{"formula": "a 6-atom Zn cluster on α-cristobalite SiO2(101) with 2.4 OSiMe3 and 2.4 OH per nm²", "case": "lowest flat-lying form", "xc": "r2SCAN+rVV10", "remark": "the flat form isn't level", "shortest Zn-Zn distance within the cluster [Å]": 2.55, "shortest distance to a surface H atom [Å]": 2.51, "net Bader charge on the cluster [e]": 0.10, "net Hirshfeld spin moment on the cluster [μB]": 0.0, "adhesion energy against the free cluster frozen in this shape (positive if bound) [eV]": 0.63}
{"formula": "bare m-HfO2(001) surface", "case": "N atom (in C2H6N; bonded to 2 C, and to Hf of the surface) of reacted SiH(NMe2)3 (split into C4H13N2Si (on Hf and O) and C2H6N (on Hf)), coverage 0.95 per nm²", "xc": "r2SCAN on r2SCAN+rVV10 geometries", "remark": "the surface is metastable, as it has a lower form; other products may be lower", "Bader charge of N (ground state) [e]": -1.31, "Bader charge of N (with the core hole, counting its charge) [e]": -1.20, "adsorbate's gain of Bader electrons with the core hole (which overstates the charge transfer)": 0.30}